Simulation summary

- anti-CdI2-type Ti2O, under uniaxial strain of -3% in the [1-100] direction: PBEsol+DMFT largest local d moment surviving at long times in the paramagnet 0.073 Bohr magnetons, largest instantaneous d-shell moment m_inst 1.575 Bohr magnetons, quasiparticle mass renormalization 1.219
- MgMn2NbO6 (#1): PBEsol+DMFT largest local d moment surviving at long times in the paramagnet 4.805 Bohr magnetons, largest instantaneous d-shell moment m_inst 4.825 Bohr magnetons
- AgCo2Sn4 (#166): PBEsol+DMFT largest local d moment surviving at long times in the paramagnet 0.137 Bohr magnetons, largest instantaneous d-shell moment m_inst 1.347 Bohr magnetons, quasiparticle mass renormalization 1.268
- Ta2CrZn (#123): PBEsol+DMFT largest local d moment surviving at long times in the paramagnet 0.079 Bohr magnetons, largest instantaneous d-shell moment m_inst 1.741 Bohr magnetons, quasiparticle mass renormalization 1.061
- FeMoSe4 (P2/c): PBEsol+DMFT largest local d moment surviving at long times in the paramagnet 0.284 Bohr magnetons, largest instantaneous d-shell moment m_inst 1.779 Bohr magnetons, quasiparticle mass renormalization 1.264
- Pd2Pt2Al (#139): PBEsol+DMFT largest local d moment surviving at long times in the paramagnet 0.000 Bohr magnetons, largest instantaneous d-shell moment m_inst 0.695 Bohr magnetons, quasiparticle mass renormalization 1.006
- YFeI (P-3m1): PBEsol+DMFT largest local d moment surviving at long times in the paramagnet 0.783 Bohr magnetons, largest instantaneous d-shell moment m_inst 1.940 Bohr magnetons, quasiparticle mass renormalization 2.009
- CoPd (#51), -3% biaxial strain parallel to (001): PBEsol+DMFT largest local d moment surviving at long times in the paramagnet 1.534 Bohr magnetons, largest instantaneous d-shell moment m_inst 1.856 Bohr magnetons, quasiparticle mass renormalization 4.033
- CoAl5 (#164): PBEsol+DMFT largest local d moment surviving at long times in the paramagnet 0.365 Bohr magnetons, largest instantaneous d-shell moment m_inst 1.425 Bohr magnetons, quasiparticle mass renormalization 1.460
- CuNiAl12 (R-3): PBEsol+DMFT largest local d moment surviving at long times in the paramagnet 0.047 Bohr magnetons, largest instantaneous d-shell moment m_inst 0.990 Bohr magnetons, quasiparticle mass renormalization 1.036
- Ni6CuCo (P4/mmm): PBEsol+DMFT largest local d moment surviving at long times in the paramagnet 1.300 Bohr magnetons, largest instantaneous d-shell moment m_inst 1.755 Bohr magnetons, quasiparticle mass renormalization 2.584
- LaCuO3 (#221), at a pressure of 4 GPa: PBEsol+DMFT largest local d moment surviving at long times in the paramagnet 0.089 Bohr magnetons, largest instantaneous d-shell moment m_inst 0.941 Bohr magnetons, quasiparticle mass renormalization 1.290
- FeCoPt (#194), at a pressure of 6 GPa: PBEsol+DMFT largest local d moment surviving at long times in the paramagnet 2.454 Bohr magnetons, largest instantaneous d-shell moment m_inst 2.715 Bohr magnetons
- FeCo2Ga (Fm-3m), +1.6% biaxial strain in the (001) plane, other dimensions held: PBEsol+DMFT largest local d moment surviving at long times in the paramagnet 2.612 Bohr magnetons, largest instantaneous d-shell moment m_inst 2.810 Bohr magnetons
- Fe3B (#121), -1.5% biaxial strain parallel to (001): PBEsol+DMFT largest local d moment surviving at long times in the paramagnet 0.827 Bohr magnetons, largest instantaneous d-shell moment m_inst 1.944 Bohr magnetons, quasiparticle mass renormalization 1.998
- Zr2TiWN4 (#12): PBEsol+DMFT largest local d moment surviving at long times in the paramagnet 0.061 Bohr magnetons, largest instantaneous d-shell moment m_inst 1.377 Bohr magnetons, quasiparticle mass renormalization 1.046